Computed values

suspended 6-cation-layer-thick TiO₂ membrane cut parallel to the (101) plane of anatase (I41/amd), bare surfaces / r2SCAN on r2SCAN+rVV10 geometries (remark: not checked against measurements; these methods wrongly put other TiO2 phases below rutile) / excess energy over the rutile-type (P42/mnm) bulk crystal: 94.4 meV per cation / bulk transformation energy from rutile (P42/mnm) to the polymorph from which the slab was cut: -42.5 meV per cation